Computed values

Calculations on the gas-phase reaction RuCl3 + H2 → RuHCl2 + HCl with ωB97M(2)//PBE0-D3(BJ) (remark: not checked against measurements; oxidative addition wasn't searched) yield an activation enthalpy at 298 K (one step, from separated reactants) of 57.0 kJ/mol.
Calculations on the dissociation of adsorbed SiH4 into adsorbed SiH3 and H on Co/Si-terminated CoSi(100) with 20.5 preadsorbed Co atoms per nm² (cell cross-section 1.17 nm^2) with rev-vdW-DF2 (remark: this method missed its lab check on clean surfaces' barriers; it may split as it lands; the barrier may be too low, as DFT didn't follow the whole path) yield an activation barrier from the adsorbed reactant of 0.01 eV.
With PBE0-D3(BJ)/SMD//B3LYP-D4 with 12 explicit outer waters, we obtain for the substitution of CH5N for H2O in aqueous [Co(H2O)6]²⁺ to form [Co(CH5N)(H2O)5]²⁺ (ligand, in any protonation state: methylamine) (remark: the same calculation in ωB97M-V/SMD missed its lab check; the method's mean absolute error on like measurements is 2.2 log units) a log10 of the binding constant at 25 °C of 4.5.
With DFT-LDA, we obtain for nitrogen-doped polar orthorhombic ZrO2 (space group Pca2_1), N on 3.12% of anion sites, compensating V_O on 1.56% of O sites (zero stress, Zr32O61N2 supercell, homogeneous switching via Pbcm with O atoms crossing the cation planes) (remark: not checked against measurements) a switching barrier of 148.0 meV per formula unit, an energy of the reversed state relative to the start, with the dopants left in place of 17.3 meV per formula unit and a spontaneous polarization (half the charge switched along c) of 66.6 μC/cm².